DFT results

Task: estimate the a collision-limit estimate on ωB97M(2)//PBE0-D3(BJ) result for the gas-phase reaction BH2(OtBu) → BH2 + OtBu (remark: not checked against measurements).
Answer: log10(k∞,max/s⁻¹) at 200 °C -46.4, log10(k∞,max/s⁻¹) at 300 °C -35.0 and log10(k∞,max/s⁻¹) at 400 °C -26.9

Task: estimate the DFT-LDA result for polar o-Hf₀.₅Zr₀.₅O₂ with 18.8% of the cations replaced by Yb and 4.69% of the O sites left vacant as compensation (zero stress, single Hf₁₃Zr₁₃Yb₆O₆₁ SQS, single domain, axis 1 ∥ long axis, axis 3 ∥ P (fluorite reference)) (remark: not checked against measurements; the polar phase is strongly distorted).
Answer: C11 353 GPa, C22 400 GPa, C33 399 GPa, C23 145 GPa, C13 132 GPa and C12 149 GPa

Q: What does PBEsol at r2SCAN's lattice give for the Cl-N pair (Cl_C–Nᵢ) in 4H-SiC (4H polytype, charge -1, Cs symmetry, atom: the defect's N, with 3 Si and 1 Cl as neighbours) (remark: further local modes may be missing)?
A: The Einstein wavenumber ν̃_E in the stiffest direction with the remaining atoms held fixed is 704 cm^-1.

Q: What does B2GP-PLYP-D3(BJ)//ωB97X-D3(BJ) give for the gas-phase dissociative ionization e⁻ + SiMe2(SiH3) → SiMe2 + SiH3⁺ + 2 e⁻ (remark: not checked against measurements)?
A: The thermochemical threshold at 0 K is 10.33 eV.